{"compound": "dried amorphous SiO2 surface with strained, exposed Si and a free OH density of 1.4 nm⁻²", "system": "Si atom (bonded to H and 3 N) of intact adsorbed SiH(NMe2)3, coverage 0.69 per nm²", "method": "r2SCAN ΔSCF on r2SCAN+rVV10 geometries", "remark": "not checked against measurements; one small patch, and a learned potential made the glass; the surface is metastable, as it has a lower form; at best metastable, as a reacted form is lower", "core-level Si 2p3/2 binding-energy shift relative to Si bonded to H and 3 N in gaseous SiH(NMe2)3 [eV]": 1.36, "initial-state part of the Si 2p3/2 shift (relative to Si bonded to H and 3 N in gaseous SiH(NMe2)3) [eV]": 2.11, "final-state (screening) part of the Si 2p3/2 shift (relative to Si bonded to H and 3 N in gaseous SiH(NMe2)3) [eV]": -0.75}
{"compound": "N2H4 on CO/Mo(110) at a precoverage of 7.1 CO/nm²", "system": "1.12 nm² cell", "method": "r2SCAN+rVV10//rev-vdW-DF2", "remark": "the same calculation in rev-vdW-DF2 missed its lab check on clean surfaces", "Ead (negative = bound) [eV]": -2.55, "change in E_ads with respect to the pristine surface (positive = less strongly bound) [eV]": -0.68}